Calculated properties

PBEsol run on silicon grain-boundary diffusion along the CSL Σ5 (310)[001] symmetric tilt boundary in face-centred cubic copper (remark: the same calculation in r2SCAN missed its lab check) finished: segregation energy referenced to the solute's lowest-energy site in bulk Cu (negative values favor segregation) = -0.34 eV
scalar-relativistic r2SCAN run on two-atom system of uncharged Ni and Ru in free space, lowest electronic state found, spin-unrestricted finished: S² expectation value at an internuclear distance of 1.3 Å = 2.09, S² expectation value at an internuclear distance of 1.4 Å = 2.02, S² expectation value at an internuclear distance of 1.5 Å = 2.01, S² expectation value at an internuclear distance of 1.6 Å = 6.02, S² expectation value at an internuclear distance of 1.8 Å = 6.04, S² expectation value at an internuclear distance of 2 Å = 6.06